{"formula": "H-covered Si(110)", "case": "band of the bend of GeH bonded to Ge and two Si (4 modes per cell) at the reacting site before the step H* + H* → H2(g) (at two bonded surface atoms (Ge-H and Ge-H)), 1.3 nm² cell", "xc": "r2SCAN+rVV10", "harmonic wavenumber of the band's lowest mode [cm-1]": 571, "harmonic wavenumber of the band's highest mode [cm-1]": 584}
{"formula": "hydroxylated monoclinic HfO2(-111), with 2.3 terminal OH and 2.3 bridging OH per nm²", "case": "band of the skeletal bend at Hf bonded to F and six O (mixed with the skeletal bend at W bonded to five F and two O; Hf-O stretch of OH bonded to two Hf; the 3rd highest in wavenumber of 4 such; 2 modes per cell) at the reacting site after the step O-H* + WF6 → O-WF5* + HF, 1.3 nm² cell", "xc": "r2SCAN+rVV10", "remark": "such values missed their lab check in r2SCAN+rVV10; the product may have lower forms; less sure, as it couples to atoms that were held", "harmonic wavenumber of the band's lowest mode [cm-1]": 487, "harmonic wavenumber of the band's highest mode [cm-1]": 510, "harmonic wavenumber (as seen by a field normal to the surface) [cm-1]": 490, "harmonic wavenumber (as seen by a field parallel to the surface) [cm-1]": 497}
{"formula": "β-Si3N4(0001) covered with NH2 (6.0 nm⁻²) and NH (6.0 nm⁻²)", "case": "band of the rock of NH2 bonded to Si (the lower in wavenumber of 2 such; 2 modes per cell) at the reacting site after the step N-H* + MoCl5 → N-MoCl4* + HCl, 1.5 nm² per periodic cell", "xc": "r2SCAN+rVV10", "remark": "such values missed their lab check in r2SCAN+rVV10; the product may have lower forms; less sure, as it couples to atoms that were held", "harmonic wavenumber of the band's lowest mode [cm-1]": 782, "harmonic wavenumber of the band's highest mode [cm-1]": 809}
{"formula": "amorphous SiO2 with 4.1 OH per nm²", "case": "band of the antisymmetric C-H stretch of CH3 bonded to C (6 modes per cell) at the reacting site after the step O-H* + Hf(NEtMe)4 → O-Hf(NEtMe)3* + HNEtMe, 1.5 nm² cell", "xc": "r2SCAN+rVV10", "remark": "such values missed their lab check in r2SCAN+rVV10; one small patch, and a learned potential made the glass; the product may have lower forms", "harmonic wavenumber of the band's lowest mode [cm-1]": 3073, "harmonic wavenumber of the band's highest mode [cm-1]": 3117}
{"formula": "H–Ge(100)(2×1) with one Ge–H bond per dimer atom", "case": "band of the umbrella of CH3 bonded to Si (3 modes per cell) at the reacting site after the step Ge-H* + SiMe3(NMe2) → Ge-SiMe3* + HNMe2, 1.3 nm² per periodic cell", "xc": "r2SCAN+rVV10", "remark": "the product may have lower forms", "harmonic wavenumber of the band's lowest mode [cm-1]": 1254, "harmonic wavenumber of the band's highest mode [cm-1]": 1268}
{"formula": "hydroxylated α-Al2O3(0001), with 5.1 terminal OH and 5.1 bridging OH per nm²", "case": "band of the antisymmetric Al-O stretch of OH bonded to three Al (mixed with the skeletal bend at OH bonded to three Al; bend of OH bonded to Al; 7 modes per cell), 1.4 nm² cell", "xc": "r2SCAN+rVV10", "remark": "such values missed their lab check in r2SCAN+rVV10", "harmonic wavenumber of the band's lowest mode [cm-1]": 627, "harmonic wavenumber of the band's highest mode [cm-1]": 651}
{"formula": "AlN(10-10), with one NH2 on each top Al and one H on each top N", "case": "band of the wag of NH2 bonded to Al (mixed with the torsion of NH2 bonded to Al; 5 modes per cell) at the reacting site before the step N-H* + HfCl4 → N-HfCl3* + HCl, 0.9 nm² cell", "xc": "r2SCAN+rVV10", "remark": "less sure, as it couples to atoms that were held", "harmonic wavenumber of the band's lowest mode [cm-1]": 601, "harmonic wavenumber of the band's highest mode [cm-1]": 635}
{"formula": "4H-SiC(0001) surface with each topmost Si atom terminated by one H", "case": "band of the umbrella of CH3 bonded to Si (3 modes per cell) at the reacting site after the step Si-H* + SiMe3(NMe2) → Si-SiMe3* + HNMe2, 1.0 nm² per periodic cell", "xc": "r2SCAN+rVV10", "remark": "the product may have lower forms", "harmonic wavenumber of the band's lowest mode [cm-1]": 1254, "harmonic wavenumber of the band's highest mode [cm-1]": 1272, "harmonic wavenumber (as seen by a field normal to the surface) [cm-1]": 1272, "harmonic wavenumber (as seen by a field parallel to the surface) [cm-1]": 1254}
{"formula": "hydroxylated wurtzite ZnO(10-10), with 3.0 terminal OH, 3.0 bridging OH and 3.0 H2O per nm²", "case": "band of the antisymmetric O-H stretch of hydrogen-bonded OH2 bonded to Zn (4 modes per cell), 1.3 nm² cell", "xc": "r2SCAN+rVV10", "remark": "such values missed their lab check in r2SCAN+rVV10", "harmonic wavenumber of the band's lowest mode [cm-1]": 2972, "harmonic wavenumber of the band's highest mode [cm-1]": 2978}